Simulation summary

At the DFT-r2SCAN level, the Rh-Ir-Pd compound RhIr2Pd (space group R-3m, No. 166) (remark: metallic, and in good metals electrons carry most of the heat) shows a ratio of bulk modulus to shear modulus of 1.97, a compressional wave velocity of 5.40 km s⁻¹, a vt of 2.97 km s⁻¹, an average sound velocity of 3.31 km s⁻¹, a Debye temperature TD of 407 K and a minimum lattice thermal conductivity of 1.1 W/m·K.
At the DFT-r2SCAN level, the Li-Mg-Tl compound LiMgTl (space group P6_3/mmc, No. 194) shows a 6s-projected local density of states at the Fermi level per eV per thallium atom of 0.056 and a 6p-projected local density of states at the Fermi level per eV per thallium atom of 0.70.
According to DFT-r2SCAN, Pd6AlSn (space group P4/mmm) has a real dielectric function ε1(633 nm) of -3.9 and an imaginary part of the relative permittivity at 633 nm of 34.
At the r²SCAN+U level, Fe2 Mn1 O24 P6 Ti3 (space group P1, No. 1) shows a mean Bader atomic volume of manganese of 9.5 Å^3, a mean Bader atomic volume of iron of 11.0 Å^3, a mean Bader atomic volume of titanium of 6.8 Å^3, a mean Bader atomic volume of phosphorus of 2.8 Å^3 and a mean Bader atomic volume of oxygen of 15.3 Å^3.